Calculated properties

gaseous AsOBr, name: bromooxoarsenic by G0W0@ωB97X-D3(BJ)//ωB97X-D3(BJ) (remark: not checked against measurements) => binding energy of the occupied level numbered 6 from the HOMO, degenerate sets counted once 24.6 eV, binding energy of the occupied level numbered 7 from the HOMO, degenerate sets counted once 30.0 eV
gaseous B(CF3)3, name: tris(trifluoromethyl)borane by G0W0@ωB97X-D3(BJ)//ωB97X-D3(BJ) (remark: not checked against measurements) => binding energy of the occupied level numbered 6 from the HOMO, degenerate sets counted once 20.3 eV, binding energy of the occupied level numbered 7 from the HOMO, degenerate sets counted once 20.9 eV, binding energy of the occupied level numbered 8 from the HOMO, degenerate sets counted once 21.1 eV, binding energy of the occupied level numbered 9 from the HOMO, degenerate sets counted once 22.2 eV, binding energy of the occupied level numbered 10 from the HOMO, degenerate sets counted once 24.3 eV, binding energy of the occupied level numbered 11 from the HOMO, degenerate sets counted once 25.3 eV